Computed values

formula & case & method & remark & result \\
\hline
OH- and NH-terminated β-Si$_3$N$_4$(0001) (6.0 OH/nm², 6.0 NH/nm²) & reaction Ru(tmm)(CO)3 → Ru(tmm)(CO)2* + CO (Ru(tmm)(CO)3 = tricarbonyl(trimethylenemethane)ruthenium) at a full inhibitor layer of (dimethylamino)trimethylsilane (bound by SiMe3(NMe2) + H* → SiC3H9* + C2H7N; 2.0 per nm²), in-plane cell area 1.50 nm², pressure of the gas 10 Pa & transition-state theory on ωB97M-V//r2SCAN+rVV10 & not checked against measurements; a higher saddle may lie on the way; an unconfirmed saddle; the slab has a lower form; with estimated vibrations & log10 of the net rate per site in s⁻¹, ignoring competing reactions (150 °C) -26.0; log10 of the net rate per site in s⁻¹, ignoring competing reactions (250 °C) -21.1; log10 of the net rate per site in s⁻¹, ignoring competing reactions (350 °C) -17.7 \\
methylated amorphous SiO$_2$ with 2.8 Si-CH$_3$/nm² and 1.4 OH/nm² (model of SiOCH) & reaction [CO2]H* + RuO4 → [CO2]ORuO2(OH)* at a full inhibitor layer of HCOOH (bound by HCOOH + OH* → CHO2* + H2O; 1.4 per nm²), in-plane cell area 1.45 nm², pressure of the gas 10 Pa & transition-state theory on rev-vdW-DF2//r2SCAN+rVV10 & not checked against measurements; one patch of a glass that a learned potential made; the slab may have a lower form; with estimated vibrations & log10 of the net rate per site in s⁻¹, ignoring competing reactions (150 °C) -3.5; log10 of the net rate per site in s⁻¹, ignoring competing reactions (250 °C) -2.7; log10 of the net rate per site in s⁻¹, ignoring competing reactions (350 °C) -2.3 \\
amorphous HfO2 with 6.7 OH per nm² & reaction MoCl5 → MoCl4* + Cl* at a full inhibitor layer of bis(dimethylamino)dimethylsilane (bound by SiMe2(NMe2)2 + H* → SiC4H12N* + C2H7N; 1.7 per nm²), 1.19 nm² cell, gas at 10 Pa & transition-state theory on r2SCAN+rVV10 & not checked against measurements; a higher saddle may lie on the way; a surface atom is drawn up, over an unknown barrier; an unconfirmed saddle; one patch of a glass that a learned potential made; the product can fall back, so it assumes a further step that takes 1 s; with estimated vibrations & log10 of the net rate per site in s⁻¹, ignoring competing reactions (250 °C) 2.1; log10 of the net rate per site in s⁻¹, ignoring competing reactions (400 °C) 1.1; log10 of the net rate per site in s⁻¹, ignoring competing reactions (550 °C) -1.2 \\
clean W(110) & reaction Mo(CO)6 → Mo(CO)5* + CO* at a full inhibitor layer of trichloro(propyl)silane (bound by Si(nPr)Cl3 → SiC3H7* + 3 Cl*; 1.3 per nm²), less one molecule per cell,, in-plane cell area 1.48 nm², pressure of the gas 10 Pa & transition-state theory on r2SCAN+rVV10 & not checked against measurements; from a constrained structure, not a true saddle; with estimated vibrations & log10 of the net rate per site in s⁻¹, ignoring competing reactions (150 °C) 4.2; log10 of the net rate per site in s⁻¹, ignoring competing reactions (250 °C) 4.1; log10 of the net rate per site in s⁻¹, ignoring competing reactions (350 °C) 3.8 \\
clean Ru(0001) & reaction Ru(PhEt)(Et-chd) → Ru(PhEt)* + Et-chd* (Ru(PhEt)(Et-chd) = (1-ethyl-1,4-cyclohexadiene)(ethylbenzene)ruthenium) at a full inhibitor layer of butylphosphonic acid (bound by BuPO3H2 → PC4H10O3* + ½ H2; 5.7 per nm²), in-plane cell area 1.57 nm², pressure of the gas 10 Pa & transition-state theory on optB88-vdW//r2SCAN+rVV10 & not checked against measurements; a surface atom is drawn up, over an unknown barrier; crowded by its periodic images; from a constrained structure, not a true saddle; its electronic state is in doubt; the final products' energy is unknown; the reference layer relaxed to a lower form; with estimated vibrations & log10 of the net rate per site in s⁻¹, ignoring competing reactions (150 °C) -73.5; log10 of the net rate per site in s⁻¹, ignoring competing reactions (250 °C) -59.5; log10 of the net rate per site in s⁻¹, ignoring competing reactions (350 °C) -50.0 \\
amorphous Al$_2$O$_3$ with 7.2 OH/nm² & reaction O-H* + IMe → O* and (IMe·H)* (IMe = 1,3-dimethylimidazol-2-ylidene), in-plane cell area 1.11 nm², pressure of the gas 10 Pa & transition-state theory on ωB97M-V//r2SCAN+rVV10 & r2SCAN+rVV10 missed its lab check on sticking probabilities; no saddle was found; one patch of a glass that a learned potential made; the product can fall back, so it assumes a further step that takes 1 s; the slab has a lower form & log10 of the net rate per site in s⁻¹, ignoring competing reactions (150 °C) -2.1; log10 of the net rate per site in s⁻¹, ignoring competing reactions (250 °C) -1.8; log10 of the net rate per site in s⁻¹, ignoring competing reactions (350 °C) -1.6; log10 of the net rate per site in s⁻¹, ignoring competing reactions (450 °C) -2.7 \\